Simulation summary

rev-vdW-DF2//r²SCAN+rVV10 predicts that Ti(OiPr)4 adsorbed on hydroxylated β-Ga2O3(010), with 5.8 terminal OH and 5.8 bridging OH per nm² (coverage 0.49 per nm², intact) (remark: not checked against measurements) has an adsorption energy, defined as E(adsorbate/surface) − E(surface) − E(free adsorbate) of -1.57 eV.
rev-vdW-DF2 gives CoH(PF₃)₄ adsorbed on (100)-oriented, Co/Si-terminated CoSi after prior adsorption of 10.2 H atoms per nm² (in-plane cell area 1.56 nm²) (remark: this method missed its lab check on clean surfaces) an energy of adsorption (negative = exothermic) of -0.59 eV and a ΔΔE_ads vs. clean surface (positive = weaker binding) of 0.13 eV.
RPBE-D3//r²SCAN+rVV10 gives SiHMe3 adsorbed on hydroxylated bixbyite Y2O3(111), with 3.1 bridging OH per nm² (coverage 0.52 × 10¹⁴ cm⁻², molecular state) (remark: not checked against measurements; at best metastable, as a reacted form is lower in r2SCAN+rVV10) an adsorption energy, defined as E(adsorbate/surface) − E(surface) − E(free adsorbate) of -0.68 eV.
rev-vdW-DF2//r²SCAN+rVV10 predicts that acetylacetone (enol) adsorbed on bare tetragonal SrTiO3(001), SrO-ended (coverage 0.83 per nm², intact) (remark: the real surface's reconstruction is left out; at best metastable, as a reacted form is lower in r2SCAN+rVV10; a bond of the surface opens) has an adsorption energy, defined as E(adsorbate/surface) − E(surface) − E(free adsorbate) of -1.65 eV.
rev-vdW-DF2//r²SCAN+rVV10 predicts that SiMe4 adsorbed on Ge(100)-(2×1), with one OH and one H on each dimer, and every OH on the same side of the row (coverage 0.78 per nm², intact) (remark: not checked against measurements) has an adsorption energy, defined as E(adsorbate/surface) − E(surface) − E(free adsorbate) of -0.34 eV.
r²SCAN+rVV10//rev-vdW-DF2 gives CH₃ adsorbed on Ir(111) already carrying 9.7 O adatoms per square nanometre (in-plane cell area 1.03 nm²) (remark: the same calculation in rev-vdW-DF2 missed its lab check on clean surfaces; the layer rearranges into a higher form than its reference, and a lower one may exist; the search may have missed a lower arrangement of the layer) an energy of adsorption (negative = exothermic) of -1.89 eV and a ΔΔE_ads vs. clean surface (positive = weaker binding) of 0.27 eV.
rev-vdW-DF2 gives CO-precovered Mo(110) (5.3 CO per nm²) with adsorbed MoF₆ (in-plane cell area 1.12 nm²) (remark: this method missed its lab check on clean surfaces; the layer rearranges into a higher form than its reference, and a lower one may exist; an adsorbed state may be short-lived) an energy of adsorption (negative = exothermic) of -2.23 eV and a ΔΔE_ads vs. clean surface (positive = weaker binding) of 0.36 eV.
rev-vdW-DF2//r²SCAN+rVV10 predicts that GeH4 adsorbed on hydroxylated wurtzite ZnO(0001), with 5.6 bridging OH per nm² (coverage 0.92 per nm², intact) (remark: not checked against measurements; the slab has an unscreened polarization field) has an adsorption energy, defined as E(adsorbate/surface) − E(surface) − E(free adsorbate) of -0.26 eV.